Relaxed structures from a DFT study of these cases:
- bulk tetragonal (P4mm) PbZr0.5Ti0.5O3; ordered alloy, stress-free
- bulk fcc Ir; stress-free
- a shorted capacitor of tetragonal (P4mm) PbZr0.5Ti0.5O3 (001) between Ir(001) electrodes; 17 cation planes thick, ending in PbO, ordered alloy, fcc Ir strained to fit the film, abrupt single-domain model

They can include metastable forms, forms that only their symmetry keeps from distorting, and reference structures, such as a clean host or a free molecule. Many lattices were held, and may come from another functional. Learned potentials proposed many of the starting structures, and made any amorphous part.

A periodic stack of film and electrode (20 Ir, 50 O, 18 Pb, 8 Ti and 8 Zr atoms), relaxed in r2SCAN+rVV10 with its third lattice vector free:
104
Lattice="5.6398 0 0 0 5.6398 0 0 0 46.5755" pbc="T T T"
Pb 0 0 0.05
Pb 2.82 2.82 0.05
O 1.358 1.462 1.561
O 4.282 1.462 1.561
O 1.358 4.178 1.561
O 4.282 4.178 1.561
Zr 2.82 0 1.854
Ti 0 2.82 1.956
O 0 2.82 3.701
O 2.82 0 3.827
Pb 0 0 4.251
Pb 2.82 2.82 4.251
O 1.362 1.458 5.795
O 4.278 1.458 5.795
O 1.362 4.181 5.795
O 4.278 4.181 5.795
Zr 2.82 0 6.133
Ti 0 2.82 6.186
O 0 2.82 7.936
O 2.82 0 8.11
Pb 0 0 8.516
Pb 2.82 2.82 8.516
O 1.362 1.458 10.062
O 4.278 1.458 10.062
O 1.362 4.181 10.062
O 4.278 4.181 10.062
Zr 2.82 0 10.402
Ti 0 2.82 10.454
O 0 2.82 12.203
O 2.82 0 12.381
Pb 0 0 12.786
Pb 2.82 2.82 12.786
O 1.362 1.458 14.332
O 4.278 1.458 14.332
O 1.362 4.181 14.332
O 4.278 4.181 14.332
Zr 2.82 0 14.671
Ti 0 2.82 14.725
O 0 2.82 16.474
O 2.82 0 16.651
Pb 0 0 17.056
Pb 2.82 2.82 17.056
O 1.362 1.458 18.602
O 4.278 1.458 18.602
O 1.362 4.181 18.602
O 4.278 4.181 18.602
Zr 2.82 0 18.941
Ti 0 2.82 18.995
O 0 2.82 20.744
O 2.82 0 20.921
Pb 0 0 21.326
Pb 2.82 2.82 21.326
O 1.362 1.458 22.871
O 4.278 1.458 22.871
O 1.362 4.181 22.871
O 4.278 4.181 22.871
Zr 2.82 0 23.21
Ti 0 2.82 23.264
O 0 2.82 25.013
O 2.82 0 25.189
Pb 0 0 25.593
Pb 2.82 2.82 25.593
O 1.362 1.458 27.139
O 4.278 1.458 27.139
O 1.362 4.181 27.139
O 4.278 4.181 27.139
Zr 2.82 0 27.481
Ti 0 2.82 27.53
O 0 2.82 29.28
O 2.82 0 29.458
Pb 0 0 29.853
Pb 2.82 2.82 29.853
O 1.362 1.458 31.392
O 4.278 1.458 31.392
O 1.362 4.182 31.392
O 4.278 4.182 31.392
Zr 2.82 0 31.766
Ti 0 2.82 31.777
O 0 2.82 33.547
O 2.82 0 33.762
Pb 0 0 34.05
Pb 2.82 2.82 34.05
Ir 2.82 0 36.632
Ir 0 0 36.726
Ir 0 2.82 36.669
Ir 2.82 2.82 36.726
Ir 1.416 1.404 38.433
Ir 4.224 1.404 38.433
Ir 1.416 4.235 38.433
Ir 4.224 4.235 38.433
Ir 0 0 40.333
Ir 2.82 0 40.341
Ir 0 2.82 40.339
Ir 2.82 2.82 40.333
Ir 1.416 1.404 42.227
Ir 4.224 1.404 42.227
Ir 1.416 4.236 42.227
Ir 4.224 4.236 42.227
Ir 0 0 43.927
Ir 2.82 2.82 43.927
Ir 2.82 0 44.121
Ir 0 2.82 44.087
O 0 2.82 45.991
O 2.82 0 46.121
